Calculated properties

Compound	Space group	System	Functional	Remark	Result
GaCrInF6	C2	neutral F vacancy defect (VF) (site 3 of 3), periodic cell with 27 atoms	PBEsol	-	computed occupied-unoccupied gap 0.435 eV
stannite SnMnCu2Se4	I-42m	Pb at the Sn position (PbSn), 1/4 substitution	r2SCAN+rVV10	-	N(E) within ~0.4 eV of EF 0.210 states/eV per atom; DOS spin polarization near EF 36.51 %; total spin magnetic moment of the cell 19.11 μ_B; largest single-site spin moment (m_max) 4.370 μ_B
Zr6AuSn	Pm-3	Sb substituting for Sn, 1 in 4	r2SCAN	-	N(E) within ~0.4 eV of EF 0.794 states/eV per atom
Ga4Au3AgZr2Mg4	Pm	-	r2SCAN	-	reflectivity at 589 nm 43.67 %; refractive index at a wavelength of 589 nm 3.172; extinction coefficient at 589 nm 2.262; refractive index at a wavelength of 193 nm 0.985; extinction coefficient at 193 nm 1.957
Zr3HfN	Pm-3m	neutral Zr vacancy defect (VZr), 40 atoms per supercell, pure elements as reference	r2SCAN	doubtful	ΔEf 3.91 eV
In2YKCl6	R3	Cd at the In position (CdIn) (site 2 of 2), 1/6 substitution	HSE06	-	substitution energy E_sub 1.11 eV
Pb2RuNaO6	P2_1/c	-	PBEsol+DMFT	-	computed E_gap 0.00 eV
BiScO3	Pnma	-	SOGGA	-	computed E_gap 2.89 eV
Sn3TiS4Se4	Pm	-	r2SCAN+D3(BJ)	-	a-axis lattice constant 6.413 Å; lattice constant b 3.677 Å; lattice constant c 12.09 Å
MnYGe	-	slab model of the (001) surface, ≈14-Å-thick layer with the outermost Y substituted by Mg, indices in the ordered crystal's lattice basis	PBEsol	-	average distance from each atom to its closest neighbor 2.598 Å; vertical distance between the top and bottom atoms 11.05 Å; distance from a substituted site to the nearest host atom in the film 2.778 Å
Rb3OI	P6_3/mmc	-	r2SCAN+D4	-	formation energy per atom -1.45 eV per atom
GaScO3	C2/c	(001) surface plane, 5.3 Å thick film	TM	-	electron affinity χ 3.43 eV